Computed values

According to BEEF-vdW, TiWCu (P4/nmm) (+1.2% biaxial strain in the (110) plane) has a density of states within about 0.2 eV of the Fermi level of 0.548 states/eV per atom, an energy relative to the unstrained cell of 3.929 meV/atom and a mean in-plane stress, positive in tension of 3.550 GPa.
According to PBEsol, LaPtIn3 (I4mm) (+1% biaxial strain in the (001) plane) has a density of states within about 0.2 eV of the Fermi level of 0.501 states/eV per atom.
According to r²SCAN+D3(BJ), CaSe2 (Cmcm) has a density of states within about 0.2 eV of the Fermi level of 0.429 states/eV per atom.
At the r2SCAN level, LaCu4In2 (I4/mmm) shows a density of states within about 0.2 eV of the Fermi level of 0.344 states/eV per atom.
According to LDA, Ta2ZnAl (I4/mmm) has a density of states within about 0.2 eV of the Fermi level of 0.482 states/eV per atom.
According to LAK, MgWPd6 (P4/mmm) has a density of states within about 0.2 eV of the Fermi level of 0.330 states/eV per atom.
According to rMS-RPBEl, InGa2BSb4 (Pm) has a density of states within about 0.2 eV of the Fermi level of 0.051 states/eV per atom.
According to PBEsol, TiAu4Ag (C2/m) (on the lattice of HfAu4Ag) has a density of states within about 0.2 eV of the Fermi level of 0.667 states/eV per atom, a Drude plasma energy (mean over directions) of 4.459 eV and a resistivity times mean free path, ρλ (mean over directions) of 12.08 10⁻¹⁶ Ω m².
According to r2SCAN, TiAg (Pmma) has a density of states within about 0.2 eV of the Fermi level of 0.742 states/eV per atom, a mean Fermi velocity of 3.901 10⁵ m/s, a spin polarisation near the Fermi level of -2.82 % and a largest spin moment on one atom of 1.149 μB.
According to sX-LDA, Sc3Te2Se (P-3m1) (-4.5% uniaxial strain along [0001]) has a density of states within about 0.2 eV of the Fermi level of 0.534 states/eV per atom.
At the r2SCAN level, Si2GeSn (P3m1) (-2% biaxial strain in the (10-10) plane) shows a density of states within about 0.2 eV of the Fermi level of 0.091 states/eV per atom, an energy relative to the unstrained cell of 10.24 meV/atom and a mean in-plane stress, positive in tension of -3.448 GPa.
According to TM, Mg3Ti2 (R-3m) has a density of states within about 0.2 eV of the Fermi level of 0.704 states/eV per atom.
At the r2SCAN level, W2MoAl (Ama2) shows a density of states within about 0.2 eV of the Fermi level of 0.417 states/eV per atom.
At the HSE06 level, La2NiZnC (P4/mmm) (remark: doubtful: a missing or small moment may come from starting with too little spin, or none) shows a density of states within about 0.2 eV of the Fermi level of 0.634 states/eV per atom.
According to r²SCAN+SOC, Mg2Sc2Cu4B (I4/mmm) has a density of states within about 0.2 eV of the Fermi level of 0.500 states/eV per atom.
According to HSE06, MoGeSi (Imm2) (on the lattice of TiGeSi) has a density of states within about 0.2 eV of the Fermi level of 0.283 states/eV per atom and a mean Fermi velocity of 4.735 10⁵ m/s.